Calculated properties

Calculations on ZnMnIn₄O₈ in F-43m, No. 216 (temperature: 300, grain: 50) with r2SCAN+U (remark: without scattering by spins) yield a largest principal value of the r2SCAN+U BTE lattice thermal conductivity tensor at room temperature of 15.23 W/mK, a r2SCAN+U BTE mean phonon thermal conductivity at room temperature neglecting phonon-isotope scattering of 15.32 W/mK, an a-axis lattice thermal conductivity κ_lat at room temperature (r2SCAN+U, phonon BTE) of 15.23 W/mK, a r2SCAN+U phonon thermal conductivity in the b direction at room temperature from the Boltzmann transport equation of 15.23 W/mK and a r²SCAN+U Boltzmann transport lattice thermal conductivity κ_lat along [001] at room temperature of 15.23 W/mK.

With r2SCAN+U, we obtain for FeVF4 in Cmmm (temperature: 300) (remark: without scattering by spins) a largest principal value of the r2SCAN+U BTE lattice thermal conductivity tensor at room temperature of 14.20 W/mK, a r2SCAN+U BTE mean phonon thermal conductivity at room temperature neglecting phonon-isotope scattering of 9.97 W/mK, an a-axis lattice thermal conductivity κ_lat at room temperature (r2SCAN+U, phonon BTE) of 8.00 W/mK, a r2SCAN+U phonon thermal conductivity in the b direction at room temperature from the Boltzmann transport equation of 7.68 W/mK and a r²SCAN+U Boltzmann transport lattice thermal conductivity κ_lat along [001] at room temperature of 14.20 W/mK.

Calculations on Zn₂W₃O₈ in P6₃mc, No. 186 (temperature: 300) with r2SCAN+U yield a largest principal value of the r2SCAN+U BTE lattice thermal conductivity tensor at room temperature of 13.97 W/mK, a r2SCAN+U BTE mean phonon thermal conductivity at room temperature neglecting phonon-isotope scattering of 11.79 W/mK, a four-phonon contribution to the total scattering rate of heat-carrying phonons at room temperature (BTE, r2SCAN+U) of 6.5 %, a mean free path at which the normalized cumulative κph reaches 0.5 at room temperature in r²SCAN+U BTE calculations of 81.0 nm, an a-axis lattice thermal conductivity κ_lat at room temperature (r2SCAN+U, phonon BTE) of 13.97 W/mK and a r2SCAN+U phonon thermal conductivity in the b direction at room temperature from the Boltzmann transport equation of 13.97 W/mK.